Calculated properties

With r2SCAN+rVV10, averaged at 300 K, we obtain for CaInTeI2 (P-3m1) an average effective mass of holes of 3.26 m_0. With a calculation of effective masses (r2SCAN on HSE06+D3's structure, without spin-orbit coupling), we obtain for SiAsH (P21/m) an average effective mass of holes of 0.44 m_0, an electron effective mass for density of states calculations of 0.89 m_0, an electron effective mass in the lightest direction of 0.14 m_0, an effective electron mass mn* in the direction of largest mass of 10.51 m_0, an interband spacing to the next-higher band at the electron band edge of 0.62 eV and a m*_DOS,h of 1.21 m_0.